We ran LAK on r2SCAN geometries on a Ga atom (neighbours O at 1.82, 1.84 and 1.88 Å; nearest metal Zn at 3.00 Å; 1.6 Å from the defect) with the most spin in its sphere at an O vacancy (charge +1; the missing O was bonded to 1 Ga and 2 Zn; nearest metals Ga at 1.6 Å, Zn at 2.0 Å, Zn at 2.4 Å, Ga at 2.7 Å and Ga at 2.7 Å) in non-crystalline InGaZnO$_{4}$ formed by cooling at 270 kelvin per picosecond (remark: not checked against measurements; a learned potential made the glass; the isotropic part lacks core polarization; this form is never the stable one in HSE06) and found that its A$_{iso}$(⁶⁹Ga) is 2034 MHz, its ⁶⁹Ga hyperfine tensor principal component with the smallest absolute value is 1961 MHz, its ⁶⁹Ga hyperfine tensor eigenvalue of second-largest magnitude is 1963 MHz and its largest-magnitude principal value of the ⁶⁹Ga hyperfine tensor is 2179 MHz.

We ran r2SCAN on a Ga atom (neighbours O at 1.80, 1.86, 1.87 and 1.87 Å; nearest metal Ga at 3.13 Å; 4.53 Å from the defect) at an O vacancy (charge +1; the missing O was bonded to 3 Ga; nearest metals Ga at 1.8 Å, Ga at 2.3 Å, Ga at 2.7 Å, Ga at 2.9 Å and Ga at 3.0 Å) in non-crystalline In-Ga oxide of metal composition In:Ga = 1:2 (remark: not checked against measurements; a learned potential made the glass; it may ionize in a larger cell; this method's Ga and In couplings were 30 to 70% too small in two measured radicals; the isotropic part lacks core polarization; this form is never the stable one in HSE06) and found that its A$_{iso}$(⁶⁹Ga) is 120 MHz, its ⁶⁹Ga hyperfine tensor principal component with the smallest absolute value is 117 MHz, its ⁶⁹Ga hyperfine tensor eigenvalue of second-largest magnitude is 118 MHz and its largest-magnitude principal value of the ⁶⁹Ga hyperfine tensor is 126 MHz.

We ran LAK on r2SCAN geometries on a Ga atom (neighbours O at 1.85, 1.88, 1.91 and 1.97 Å; nearest metal Ga at 3.08 Å; 3.93 Å from the defect) at an O vacancy (charge +1; the missing O was bonded to 3 Ga; nearest metals Ga at 1.6 Å, Ga at 1.8 Å, Ga at 1.9 Å, Ga at 3.3 Å and Zn at 3.5 Å) in non-crystalline Ga-Zn oxide of metal composition Ga:Zn = 2:1 (remark: not checked against measurements; a learned potential made the glass; it may ionize in a larger cell; the isotropic part lacks core polarization; this form is never the stable one in HSE06) and found that its A$_{iso}$(⁶⁹Ga) is 219 MHz, its ⁶⁹Ga hyperfine tensor principal component with the smallest absolute value is 214 MHz, its ⁶⁹Ga hyperfine tensor eigenvalue of second-largest magnitude is 215 MHz and its largest-magnitude principal value of the ⁶⁹Ga hyperfine tensor is 227 MHz.

We ran LAK on r2SCAN geometries on a Ga atom (neighbours O at 1.85, 1.89, 1.95 and 2.32 Å; nearest metal Ga at 2.89 Å; 2.04 Å from the defect) with the most spin in its sphere at an O vacancy holding one H (charge 0; as H on metal; the missing O was bonded to 3 Ga; nearest metals Ga at 1.6 Å, Ga at 2.0 Å, Ga at 2.1 Å, Ga at 3.3 Å and Ga at 3.4 Å) in a-Ga$_{2}$O$_{3}$ (remark: not checked against measurements; a learned potential made the glass; the isotropic part lacks core polarization; this form is never the stable one in HSE06) and found that its A$_{iso}$(⁶⁹Ga) is 1857 MHz, its ⁶⁹Ga hyperfine tensor principal component with the smallest absolute value is 1794 MHz, its ⁶⁹Ga hyperfine tensor eigenvalue of second-largest magnitude is 1799 MHz and its largest-magnitude principal value of the ⁶⁹Ga hyperfine tensor is 1979 MHz.

We ran HSE06 on r2SCAN geometries on a Ga atom (neighbours O at 1.81, 1.81, 1.86 and 1.88 Å; nearest metal Zn at 3.15 Å; 4.67 Å from the defect) at an O vacancy (charge +1; the missing O was bonded to 2 Ga and 1 Zn; nearest metals Ga at 1.8 Å, Ga at 1.8 Å, Zn at 2.7 Å, Ga at 3.5 Å and Zn at 3.5 Å) in amorphous In-Ga-Zn-O (In:Ga:Zn = 2:3:1) (remark: not checked against measurements; a learned potential made the glass; this method's Ga and In couplings were 30 to 70% too small in two measured radicals; the isotropic part lacks core polarization; this form is never the stable one in HSE06) and found that its A$_{iso}$(⁶⁹Ga) is 28.7 MHz, its ⁶⁹Ga hyperfine tensor principal component with the smallest absolute value is 26.3 MHz, its ⁶⁹Ga hyperfine tensor eigenvalue of second-largest magnitude is 26.8 MHz and its largest-magnitude principal value of the ⁶⁹Ga hyperfine tensor is 33.0 MHz.

We ran LAK on r2SCAN geometries on a Ga atom (neighbours O at 1.79, 1.82, 1.86 and 1.89 Å; nearest metal Zn at 2.78 Å; 2.76 Å from the defect) at interstitial H (charge 0; as H on metal; nearest metals Zn at 1.8 Å, Ga at 2.8 Å, Zn at 2.9 Å, Zn at 3.0 Å and Zn at 3.2 Å) in amorphous In-Ga-Zn-O (In:Ga:Zn = 1:3:6) (remark: a learned potential made the glass; the structure isn't a minimum in HSE06; the isotropic part lacks core polarization; this form is never the stable one in HSE06) and found that its A$_{iso}$(⁶⁹Ga) is -23.2 MHz, its ⁶⁹Ga hyperfine tensor principal component with the smallest absolute value is -22.4 MHz, its ⁶⁹Ga hyperfine tensor eigenvalue of second-largest magnitude is -23.2 MHz and its largest-magnitude principal value of the ⁶⁹Ga hyperfine tensor is -23.9 MHz.

We ran r2SCAN on a Ga atom (neighbours O at 1.87, 1.88, 1.90, 2.01 and 2.21 Å; nearest metal Ga at 3.08 Å; 4.47 Å from the defect) at an O vacancy (charge +1; the missing O was bonded to 1 In and 2 Ga; nearest metals Ga at 1.8 Å, Ga at 2.0 Å, In at 3.1 Å, Ga at 3.2 Å and Zn at 3.3 Å) in amorphous In-Ga-Zn oxide (In:Ga:Zn = 1:4:1) (remark: not checked against measurements; a learned potential made the glass; this method's Ga and In couplings were 30 to 70% too small in two measured radicals; the isotropic part lacks core polarization; this form is never the stable one in HSE06) and found that its A$_{iso}$(⁶⁹Ga) is 85.1 MHz, its ⁶⁹Ga hyperfine tensor principal component with the smallest absolute value is 83.0 MHz, its ⁶⁹Ga hyperfine tensor eigenvalue of second-largest magnitude is 83.6 MHz and its largest-magnitude principal value of the ⁶⁹Ga hyperfine tensor is 88.6 MHz.

When a Ga atom (neighbours O at 1.82, 1.84, 1.85 and 1.88 Å; nearest metal Ga at 3.05 Å; 4.55 Å from the defect) at an O vacancy (charge +1; the missing O was bonded to 2 Ga and 1 Zn; nearest metals Ga at 1.5 Å, Zn at 2.3 Å, Ga at 2.4 Å, Ga at 3.0 Å and Zn at 3.5 Å) in non-crystalline Ga-Zn oxide of metal composition Ga:Zn = 5:1 is calculated with r2SCAN (remark: not checked against measurements; a learned potential made the glass; this method's Ga and In couplings were 30 to 70% too small in two measured radicals; the isotropic part lacks core polarization; this form is never the stable one in HSE06), the A$_{iso}$(⁶⁹Ga) is 64.8 MHz, the ⁶⁹Ga hyperfine tensor principal component with the smallest absolute value is 61.4 MHz, the ⁶⁹Ga hyperfine tensor eigenvalue of second-largest magnitude is 62.0 MHz and the largest-magnitude principal value of the ⁶⁹Ga hyperfine tensor is 71.1 MHz.

When a Ga atom (neighbours O at 1.83, 1.86 and 1.87 Å; nearest metal Zn at 2.91 Å; 1.9 Å from the defect) with the most spin in its sphere at an O vacancy (charge +1; the missing O was bonded to 2 Ga and 1 Zn; nearest metals Zn at 1.8 Å, Ga at 1.9 Å, Ga at 2.3 Å, Ga at 2.9 Å and Ga at 3.6 Å) in amorphous In-Ga-Zn oxide (In:Ga:Zn = 1:2:1) is calculated with r2SCAN (remark: not checked against measurements; a learned potential made the glass; this method's Ga and In couplings were 30 to 70% too small in two measured radicals; the isotropic part lacks core polarization; this form is never the stable one in HSE06), the A$_{iso}$(⁶⁹Ga) is 1927 MHz, the ⁶⁹Ga hyperfine tensor principal component with the smallest absolute value is 1856 MHz, the ⁶⁹Ga hyperfine tensor eigenvalue of second-largest magnitude is 1858 MHz and the largest-magnitude principal value of the ⁶⁹Ga hyperfine tensor is 2067 MHz.

We ran HSE06 on r2SCAN geometries on a Ga atom (neighbours O at 1.82, 1.85, 1.90 and 1.92 Å; nearest metal Zn at 2.82 Å; 4.59 Å from the defect) at an O vacancy holding one H (charge 0; as H on metal; the missing O was bonded to 4 Zn; nearest metals Zn at 1.9 Å, Zn at 1.9 Å, Zn at 1.9 Å, Zn at 2.7 Å and Zn at 2.9 Å) in amorphous Ga-Zn oxide (Ga:Zn = 1:5) (remark: not checked against measurements; a learned potential made the glass; it may ionize in a larger cell; this method's Ga and In couplings were 30 to 70% too small in two measured radicals; the isotropic part lacks core polarization; this form is never the stable one in HSE06) and found that its A$_{iso}$(⁶⁹Ga) is 46.7 MHz, its ⁶⁹Ga hyperfine tensor principal component with the smallest absolute value is 45.1 MHz, its ⁶⁹Ga hyperfine tensor eigenvalue of second-largest magnitude is 45.3 MHz and its largest-magnitude principal value of the ⁶⁹Ga hyperfine tensor is 49.7 MHz.

When a Ga atom (neighbours O at 1.83, 1.85 and 1.87 Å; nearest metal Ga at 2.71 Å; 1.9 Å from the defect) with the most spin in its sphere at an O vacancy (charge +1; the missing O was bonded to 3 Ga; nearest metals Ga at 1.5 Å, Ga at 1.9 Å, Ga at 2.1 Å, Ga at 3.2 Å and Ga at 3.5 Å) in non-crystalline In-Ga oxide of metal composition In:Ga = 1:5 is calculated with HSE06 on r2SCAN geometries (remark: not checked against measurements; a learned potential made the glass; this method's Ga and In couplings were 30 to 70% too small in two measured radicals; the isotropic part lacks core polarization; this form is never the stable one in HSE06), the A$_{iso}$(⁶⁹Ga) is 2197 MHz, the ⁶⁹Ga hyperfine tensor principal component with the smallest absolute value is 2114 MHz, the ⁶⁹Ga hyperfine tensor eigenvalue of second-largest magnitude is 2116 MHz and the largest-magnitude principal value of the ⁶⁹Ga hyperfine tensor is 2359 MHz.

When a Ga atom (neighbours O at 1.90, 1.91, 1.92, 1.95 and 2.12 Å; nearest metal In at 3.16 Å; 4.94 Å from the defect) at an O vacancy (charge +1; the missing O was bonded to 1 In, 1 Ga and 1 Zn; nearest metals Ga at 1.7 Å, Zn at 1.9 Å, In at 2.1 Å, In at 3.2 Å and Ga at 3.3 Å) in amorphous In-Ga-Zn-O (In:Ga:Zn = 4:2:3) is calculated with r2SCAN (remark: not checked against measurements; a learned potential made the glass; this method's Ga and In couplings were 30 to 70% too small in two measured radicals; the isotropic part lacks core polarization; this form is never the stable one in HSE06), the A$_{iso}$(⁶⁹Ga) is 45.8 MHz, the ⁶⁹Ga hyperfine tensor principal component with the smallest absolute value is 44.2 MHz, the ⁶⁹Ga hyperfine tensor eigenvalue of second-largest magnitude is 44.6 MHz and the largest-magnitude principal value of the ⁶⁹Ga hyperfine tensor is 48.8 MHz.